Calculated properties

Calculations on Dy₂RhAg (space group Fm3̄m) with DFT-r2SCAN (remark: 4f moments left out) yield a net magnetic moment of 0.00 μB per atom. Calculations on Ti₄Nb₂C₃I₆ (space group C2/m) with r²SCAN+D4 yield a net magnetic moment of 0.08 μB per atom. Calculations on La₃Yb₃Sb₄ (space group P4/nmm) with DFT-r2SCAN yield a net magnetic moment of 0.00 μB per atom. Calculations on La₂Co₂GaSi (space group P4mm) with DFT-r2SCAN yield a net magnetic moment of 0.00 μB per atom.